Simulation summary

Compound	Symmetry	expt.	Theory	Calculated band gap [eV]
ytterbium telluride	Fm-3m	band gap = 1.8 eV (rock salt)	r2SCANh	0.6
Fe2BP3O12	P6_3/m	-	LDA	1.0